{"compound": "GaAlPAs", "space_group": "R3m", "method": "PBEsol", "remark": "without LO-TO splitting", "top optical phonon [cm-1]": 422}
{"compound": "tetragonal Mg4CuAg", "space_group": "P4/mmm", "method": "PBEsol", "resistivity times mean free path, ρλ (along c) [10⁻¹⁶ Ω m²]": 12.09}
{"compound": "monoclinic SiSSe", "space_group": "C2/m", "method": "DD-RSH-CAM", "calculated band gap [eV]": 3.84}
{"compound": "rhombohedral In2Ga3P4Sb", "space_group": "R3m", "system": "under biaxial strain of +0.8% in the (0001) plane", "method": "SOGGA", "volume [Å³/atom]": 23.9}